Calculated properties

formula  space group  case  functional  density of states within about 0.4 eV of the Fermi level [states/eV per atom]
Ti7C2N5  No. 166  phosphorus substitutional on nitrogen (site 3 of 3), 20% P doping  r²SCAN  0.402
SrGa2Al6  No. 123  -  WC  0.418
Ta2Se  No. 129  -  rVV10  0.617
Ti2Cu3Al3  Pmmm  neutral Cu-on-Ti antisite, 32-atom cell  GGA-PBEsol  0.670
NiAu4Ag  P4/mmm  -  GGA-PBEsol  0.680
Pt5PdGe2Si  Cm  neutral Pt vacancy (site 2 of 3), 27-atom cell  r2SCAN+D3(BJ)  0.231
Ca2Rh3Al  R-3m  -  r²SCAN  0.581
ordered Hf0.75Zr0.25Se1.75Te0.25  No. 156  neutral hafnium-site vacancy (site 2 of 3), periodic cell with 36 atoms  r²SCAN  0.304
Sr2Au4Zn3Ga  No. 115  neutral gallium on the gold site (site 2 of 3), periodic cell with 30 atoms  GGA-PBEsol  0.425
Pt2Sn3  P63/mmc  -  r2SCAN+SOC  0.307
Ru2Ni5Ge2Si2  P3m1  Pt substituting for Ni (next to 1 Ge, 3 Ni, 6 Ru and 4 Si), 1 in 15  GGA-PBEsol  0.606
ordered In0.75Ga0.25Sb  No. 5  neutral indium-site vacancy (site 2 of 2), periodic cell with 24 atoms  r2SCAN+SOC  0.406
HfSnSe2Te2  No. 156  iodine substitutional on tellurium (next to 3 Sn), 1 in every 8 substituted  mBEEF  0.226
Ca3Zn  Cmcm  -  r2SCAN+D3(BJ)  0.985
PdNi2Si2  No. 127  neutral silicon-site vacancy, periodic cell with 30 atoms  HSE  0.214
Pt7Cu  Fm-3m  -  GGA-PBEsol  1.166